DFT results

We ran r²SCAN with HSE06 band edges on a substitutional K impurity at the Rb site in Rb3PdH5 (P4/mbm) (lattice site 4h, frac. coords 0.18 0.68 0.5, host decomposition products as atomic reservoirs) and found that its defect formation enthalpy with the Fermi energy at midgap is -0.02 eV.
When a substitutional N impurity at the O site (N_O) in parawollastonite (CaSiO3) (P21/c, No. 14) (site 4e at 0.27 0.12 0.39, in the growth that favours it most) is calculated with r²SCAN with HSE06 band edges, the defect formation enthalpy with the Fermi energy at midgap is 1.71 eV.
When a Te-site vacancy (V_Te) in Sn3TeSe8 (R-3m, No. 166) (in the growth that favours it most) is calculated with r²SCAN+rVV10 with HSE06 band edges, the defect formation enthalpy with the Fermi energy at midgap is 1.50 eV.
We ran r²SCAN with HSE06 band edges on a substitutional F impurity at the Te site (F_Te) in ZnCu2SiTeS3 (Cm, No. 8) (in the growth that favours it most) (remark: further charges may be stable) and found that its defect formation enthalpy with the Fermi energy at midgap is 1.51 eV.